First-principles data

## SF4 on O-precovered Ru(0001) (quarter monolayer, hcp hollows, 2×2 periodicity), intact molecule, surface coverage 0.99 nm^-2
r²SCAN+rVV10 results
remark: at best metastable, as a reacted form is lower in r2SCAN+rVV10; a bond of the surface opens
min. d(S–Ru), adsorbate S to surface Ru: 2.35 Å
min. d(F–Ru), adsorbate F to surface Ru: 2.19 Å
largest Δr(S–F) upon adsorption: 0.180 Å